Computed values

- InGaS3 in P61: DFT-r2SCAN volume 24 Å³ per atom
- rhombohedral Ba₆MoWO₁₂ in R3̄, rhombohedral, (101̄0)-plane biaxial strain: -2%: DFT (LDA) calculated smallest direct gap 2.595 eV